Computed values

HSE06 run on hexagonal LaRuZn [P-62m], (10-10) surface, 6.0 Å thin film finished: computed band-gap energy = 0.00 eV
PBEsol run on Fe4Co [Fmmm] finished: computed band-gap energy = 0.00 eV
BEEF-vdW run on tetragonal Nb3Co2Cu [P4/mmm] finished: computed band-gap energy = 0.00 eV
r2SCAN+SOC run on tetragonal Mg4AgIn5 [P4/mmm], (110) surface, 4.5 Å thin film finished: computed band-gap energy = 0.00 eV
GLLB-SC run on trigonal ZrSn2S6 [P-31m], isolated sheet, number of layers: 2 finished: computed band-gap energy = 2.15 eV
PBEsol run on tetragonal Co2TlSe2 [I4/mmm], (101) surface, 3.6 Å thin film finished: computed band-gap energy = 0.00 eV
r²SCAN run on orthorhombic SrMgZn2F8 [Cmmm], (010) surface, 10.6 Å thin film finished: computed band-gap energy = 5.04 eV
HSE03 run on trigonal GaAl2BP4 [P3m1], (11-20) surface, 9.2 Å thin film finished: computed band-gap energy = 1.65 eV